Simulation summary

DFT (PBEsol) gives a neutral magnesium-on-lanthanum antisite defect in Mg$_{2}$LaAg [F-43m] (64-atom cell, from the pure elements) a defect formation enthalpy ΔH$_{f}$ of 1.22 eV.
vdW-DF-C09 predicts that neutral interstitial iron in RbAg$_{2}$FeV$_{2}$O$_{8}$ [P-3] (42-atom cell, from the pure elements) (remark: not the ground state; doubtful: it includes the strain energy of another functional's geometry) has a defect formation enthalpy ΔH$_{f}$ of 1.41 eV.
TM gives a neutral iridium-on-tantalum antisite defect in LaTa$_{2}$Ir$_{2}$ [I4/mmm] (25-atom cell, from the pure elements) (remark: doubtful: it includes the strain energy of another functional's geometry) a defect formation enthalpy ΔH$_{f}$ of 0.85 eV.
r²SCAN+rVV10+SOC predicts that a neutral carbon interstitial in Y$_{2}$HfN$_{3}$ [P-3m1] (24-atom cell, from the pure elements) has a defect formation enthalpy ΔH$_{f}$ of 3.99 eV.
HSE06 hybrid DFT gives a neutral missing niobium atom (next to 7 Al, 5 Co and 4 Nb) in NbCoAl [Amm2] (36-atom cell, from the pure elements) (remark: doubtful: it includes the strain energy of another functional's geometry) a defect formation enthalpy ΔH$_{f}$ of 3.36 eV.
DFT (PBEsol) predicts that a neutral missing barium atom in Ba$_{2}$YHfO$_{6}$ [Fm-3m] (40-atom cell, from the pure elements) has a defect formation enthalpy ΔH$_{f}$ of 8.53 eV.
r²SCAN+rVV10 gives a neutral gallium-on-antimony antisite defect in ordered In$_{0.5}$Ga$_{0.5}$P$_{0.5}$Sb$_{0.5}$ [I2$_{1}$2$_{1}$2$_{1}$] (32-atom cell, from the pure elements) a defect formation enthalpy ΔH$_{f}$ of 1.57 eV.
r2SCAN meta-GGA gives a neutral missing silver atom (site 2 of 4) in Au$_{4}$Ag$_{7}$Sb [C2/m] (36-atom cell, from the pure elements) a defect formation enthalpy ΔH$_{f}$ of 0.66 eV.
rev-vdW-DF2 gives neutral Nb on the Ta site (site 2 of 4) in Ta4NbWP6 [No. 44] (relative to the pure elements, supercell of 36 atoms) (remark: doubtful: it includes the strain energy of another functional's geometry) a defect formation enthalpy ΔH$_{f}$ of -0.14 eV.
DFT (PBEsol) predicts that a neutral missing oxygen atom (site 2 of 4) in distorted-rutile NbO$_{2}$ [I4$_{1}$/a] (48-atom cell, O-rich) (remark: doubtful: the cell isn't fully relaxed) has a defect formation enthalpy ΔH$_{f}$ of 5.84 eV.
HSE06 hybrid DFT gives a neutral tungsten-on-rhodium antisite defect (next to 4 Co, 4 Rh and 4 Ti) in TiWRh$_{3}$Co$_{3}$ [P-4m2] (32-atom cell, from the pure elements) (remark: doubtful: it includes the strain energy of another functional's geometry) a defect formation enthalpy ΔH$_{f}$ of 2.16 eV.
r²SCAN+rVV10 gives a neutral hydrogen interstitial in BaPbZr$_{2}$O$_{6}$ [Cm] (30-atom cell, from the pure elements) a defect formation enthalpy ΔH$_{f}$ of 1.62 eV.
HSE06 hybrid DFT gives a neutral aluminum-on-ruthenium antisite defect (site 2 of 2) in Ru$_{3}$CoNi$_{2}$Al$_{6}$ [I4/mmm] (24-atom cell, from the pure elements) (remark: doubtful: it includes the strain energy of another functional's geometry) a defect formation enthalpy ΔH$_{f}$ of 2.89 eV.
r2SCAN meta-GGA gives a neutral hydrogen interstitial in LuScCu$_{2}$O$_{2}$Se$_{2}$ [P4mm] (32-atom cell, from the pure elements) (remark: doubtful: it includes the strain energy of another functional's geometry) a defect formation enthalpy ΔH$_{f}$ of 1.63 eV.
DFT (PBEsol) gives a neutral missing boron atom in La$_{3}$Rh$_{9}$B$_{2}$Ge [P-3m1] (30-atom cell, from the pure elements) a defect formation enthalpy ΔH$_{f}$ of 1.39 eV.
DFT (PBEsol) gives a neutral carbon interstitial in CrIrPt$_{2}$ [P4/mmm] (32-atom cell, from the pure elements) a defect formation enthalpy ΔH$_{f}$ of 1.63 eV.
r²SCAN+rVV10 predicts that a neutral missing tellurium atom in Cs$_{2}$Mn$_{3}$Te$_{4}$ [Ibam] (36-atom cell, from the pure elements) (remark: not the ground state; doubtful: it includes the strain energy of another functional's geometry) has a defect formation enthalpy ΔH$_{f}$ of 3.48 eV.
r²SCAN+SOC gives a neutral Zn vacancy in ZrMoZn4 [F-43m] (24-atom cell, from the pure elements) a defect formation enthalpy ΔH$_{f}$ of 2.06 eV.
r2SCAN meta-GGA predicts that a neutral strontium-on-barium antisite defect in ordered Ba$_{0.5}$Sr$_{0.5}$ [P6$_{3}$/mmc] (36-atom cell, Ba-rich) has a defect formation enthalpy ΔH$_{f}$ of -0.05 eV.
DFT-LDA gives a neutral In vacancy (site 5 of 5) in In5Al3PSb7 [Pm] (32-atom cell, from the pure elements) (remark: doubtful: it includes the strain energy of another functional's geometry) a defect formation enthalpy ΔH$_{f}$ of 2.38 eV.
DFT-LDA gives a neutral missing scandium atom in Sc$_{2}$CoNiGa$_{10}$ [P4/mmm] (28-atom cell, from the pure elements) (remark: doubtful: it includes the strain energy of another functional's geometry) a defect formation enthalpy ΔH$_{f}$ of 2.80 eV.
r²SCAN+SOC predicts that a neutral hydrogen interstitial in ScOsGe [P-62m] (27-atom cell, from the pure elements) (remark: doubtful: it includes the strain energy of another functional's geometry) has a defect formation enthalpy ΔH$_{f}$ of 0.31 eV.
PET-OMat-S (machine-learned potential) gives neutral interstitial gallium in ordered In$_{0.2}$Ga$_{0.2}$Al$_{0.6}$P [Cm] (30-atom cell, from the pure elements) a defect formation enthalpy ΔH$_{f}$ of 2.62 eV.
DFT (PBEsol) predicts that a neutral missing aluminum atom (8-fold site) in Ni$_{2}$AgAl$_{3}$ [P4/mmm] (24-atom cell, from the pure elements) (remark: doubtful) has a defect formation enthalpy ΔH$_{f}$ of 2.65 eV.
PET-OMAD-S (machine-learned potential) predicts that a neutral nitrogen-on-sulfur antisite defect in Sc$_{4}$SnN$_{2}$S [P-6m2] (32-atom cell, from the pure elements) has a defect formation enthalpy ΔH$_{f}$ of 1.51 eV.
DFT (PBEsol) predicts that a neutral missing mercury atom in ordered Cd$_{0.25}$Hg$_{0.25}$Zn$_{0.5}$S [I-4] (32-atom cell, from the pure elements) has a defect formation enthalpy ΔH$_{f}$ of 2.89 eV.
r²SCAN+SOC predicts that a neutral Ba vacancy in BaZnAlSi2 [I-4m2] (25-atom cell, from the pure elements) has a defect formation enthalpy ΔH$_{f}$ of 2.14 eV.
r²SCAN+rVV10 gives a neutral Sn vacancy (site 2 of 3) in Sn5STe4 [C2/m] (30-atom cell, from the pure elements) (remark: doubtful: the cells may differ in a second way, such as a distortion that only some of them made, so their differences needn't come from the stated change) a defect formation enthalpy ΔH$_{f}$ of 0.46 eV.
BLYP predicts that a neutral missing rubidium atom (13-fold site) in Rb$_{5}$RhSeO$_{2}$ [P4/mmm] (36-atom cell, from the pure elements) (remark: doubtful: it includes the strain energy of another functional's geometry) has a defect formation enthalpy ΔH$_{f}$ of 1.28 eV.
TM gives a neutral missing phosphorus atom (site 3 of 3) in In$_{5}$AlP$_{3}$As$_{3}$ [P1] (24-atom cell, from the pure elements) (remark: doubtful: it includes the strain energy of another functional's geometry) a defect formation enthalpy ΔH$_{f}$ of 2.66 eV.
DFT (PBEsol) predicts that a neutral missing selenium atom (site 3 of 3) in La$_{6}$CuSe$_{5}$ [C2/m] (36-atom cell, from the pure elements) has a defect formation enthalpy ΔH$_{f}$ of 4.76 eV.
r2SCAN meta-GGA gives a neutral hydrogen interstitial in Co$_{3}$Ni [P6$_{3}$/mmc] (24-atom cell, Co-rich) a defect formation enthalpy ΔH$_{f}$ of 0.15 eV.